Simulation summary

| compound | symmetry | functional | ΔHf [eV per atom] |
|---|---|---|---|
| GeHgTe4Tl2 | I-42m, no. 121 | r2SCAN+rVV10 | -0.2 |